Computed values

## a-In–Ga–Zn–O with cation ratio In:Ga:Zn = 1:4:1, O atom (bonded to 3 Ga; 3.46 Å from the defect) at an O vacancy holding two H (charge +2; as one H on metal and a hydroxyl; the missing O was bonded to 2 Ga and 1 Zn; nearest metals Ga at 1.8 Å, Ga at 1.9 Å, Zn at 2.6 Å, Ga at 2.9 Å and Ga at 3.7 Å)
LAK on r2SCAN geometries results
remark: such values missed their lab check; a learned potential made the glass
electric quadrupole coupling constant C_Q of the O-17 nucleus: 5.61 MHz

## amorphous In-Ga-O with In:Ga = 1:2, O atom (bonded to 1 In and 2 Ga at 1.91 to 2.10 Å), defect-free, melt-quenched sample 3
r2SCAN meta-GGA results
remark: such values missed their lab check; a learned potential made the glass
electric quadrupole coupling constant C_Q of the O-17 nucleus: 3.38 MHz
quadrupolar asymmetry: 0.22

## amorphous In-Zn-O with In:Zn = 5:1, O atom (bonded to 3 In and 1 Zn; 3.29 Å from the defect) at an O vacancy (charge 0; the missing O was bonded to 3 In; nearest metals In at 1.8 Å, In at 1.9 Å, In at 2.2 Å, Zn at 3.4 Å and Zn at 3.5 Å)
LAK on r2SCAN geometries results
remark: such values missed their lab check; a learned potential made the glass; it may ionize in a larger cell; includes a lasting rearrangement of the glass
electric quadrupole coupling constant C_Q of the O-17 nucleus: -3.09 MHz

## amorphous In-Ga oxide (In:Ga = 3:1), O atom (bonded to 3 In and 1 Ga; 2.46 Å from the defect) at interstitial H (charge -1; as H on metal; nearest metals In at 1.7 Å, In at 2.0 Å, In at 3.0 Å, In at 3.3 Å and In at 3.4 Å)
HSE06 on r2SCAN geometries results
remark: such values missed their lab check; a learned potential made the glass; usually not the lowest form at this charge
electric quadrupole coupling constant C_Q of the O-17 nucleus: -2.25 MHz

## amorphous In-Ga oxide (In:Ga = 1:1), O atom (bonded to 3 In and 1 Ga at 1.90 to 2.38 Å), defect-free, quenched sample 8
r2SCAN meta-GGA results
remark: such values missed their lab check; a learned potential made the glass
electric quadrupole coupling constant C_Q of the O-17 nucleus: -3.90 MHz
quadrupolar asymmetry: 0.75

## amorphous Ga-Zn-O with Ga:Zn = 1:2, O atom (bonded to 3 Ga; 2.68 Å from the defect) at an O vacancy holding two H (charge 0; as two H on metals; the missing O was bonded to 1 Ga and 3 Zn; nearest metals Zn at 2.0 Å, Ga at 2.2 Å, Zn at 2.3 Å, Zn at 2.3 Å and Ga at 3.3 Å)
HSE06 on r2SCAN geometries results
remark: such values missed their lab check; a learned potential made the glass
electric quadrupole coupling constant C_Q of the O-17 nucleus: 5.95 MHz

## amorphous In-Zn-O with In:Zn = 1:2, O atom (bonded to 3 In; 3.82 Å from the defect) at an O vacancy with one H 4.2 Å away (charge -1; as H on metal; the missing O was bonded to 2 In and 2 Zn; the metals nearest to the vacant site are In at 1.6 Å, Zn at 2.0 Å, Zn at 2.5 Å, In at 3.1 Å and Zn at 3.3 Å)
HSE06 on r2SCAN geometries results
remark: such values missed their lab check; a learned potential made the glass; it may ionize in a larger cell; metals trap two of the electrons, and in HSE06 such forms are almost never as stable as charge +1; the sign means little, as η is near 1
electric quadrupole coupling constant C_Q of the O-17 nucleus: 3.71 MHz

## amorphous Ga-Zn-O with Ga:Zn = 5:1, O atom (bonded to 2 Ga and 1 Zn at 1.82 to 1.88 Å), defect-free, melt-quenched sample 7
r2SCAN meta-GGA results
remark: such values missed their lab check; a learned potential made the glass
electric quadrupole coupling constant C_Q of the O-17 nucleus: 5.94 MHz
quadrupolar asymmetry: 0.43

## amorphous In-Zn oxide (In:Zn = 2:1), O atom (bonded to 3 In and 1 Zn at 2.08 to 2.50 Å), defect-free, quenched sample 5
HSE06 on r2SCAN geometries results
remark: such values missed their lab check; a learned potential made the glass
electric quadrupole coupling constant C_Q of the O-17 nucleus: 3.67 MHz

## a-In–Ga–Zn–O with cation ratio In:Ga:Zn = 3:1:1, O atom (bonded to 2 In and 1 Ga; 2.88 Å from the defect) at an O vacancy holding one H (charge +1; as H on metal; the missing O was bonded to 3 In; nearest metals In at 2.0 Å, In at 2.1 Å, In at 2.3 Å, Zn at 2.8 Å and Ga at 3.3 Å)
LAK on r2SCAN geometries results
remark: such values missed their lab check; a learned potential made the glass; includes a lasting rearrangement of the glass
electric quadrupole coupling constant C_Q of the O-17 nucleus: 3.55 MHz

## amorphous In-Zn-O with In:Zn = 1:5, O atom (bonded to 1 In and 3 Zn; 2.79 Å from the defect) at interstitial H (charge -1; as H on metal; nearest metals Zn at 1.7 Å, Zn at 1.8 Å, Zn at 2.2 Å, Zn at 2.7 Å and Zn at 2.7 Å)
LAK on r2SCAN geometries results
remark: such values missed their lab check; a learned potential made the glass; usually not the lowest form at this charge
electric quadrupole coupling constant C_Q of the O-17 nucleus: 1.27 MHz

## a-In–Ga–Zn–O with cation ratio In:Ga:Zn = 10:1:1, O atom (bonded to 3 In at 2.08 to 2.22 Å), defect-free, melt-quenched sample 6
r2SCAN meta-GGA results
remark: such values missed their lab check; a learned potential made the glass
electric quadrupole coupling constant C_Q of the O-17 nucleus: 4.21 MHz
quadrupolar asymmetry: 0.14